Simulation summary

r2SCAN predicts that Ba$_2$MgSeO$_6$ (#225) has a polycrystalline P-wave velocity of 6.204 km s⁻¹, a speed of sound (shear waves, polycrystal) of 3.606 km s⁻¹ and a Debye characteristic temperature from elastic data of 511.5 K.

HSE06+D3(BJ) gives H$_4$SnP$_2$F$_2$ (#12) (-2% biaxial strain parallel to (001)) a lowest zone-center optical phonon frequency (negative if imaginary) of 68.34 1/cm.

PBEsol predicts that ZrSnO$_4$ (#65) (at 2 GPa) (remark: without LO-TO splitting) has a highest-frequency Γ mode without LO–TO splitting of 757 1/cm.

MACE-MPA-0 (machine-learned potential) gives ordered Hf$_{1.5}$Ti$_{0.5}$Pd (#99) (-0.8% biaxial strain parallel to (001)) a lowest zone-center optical phonon frequency (negative if imaginary) of 60.28 1/cm.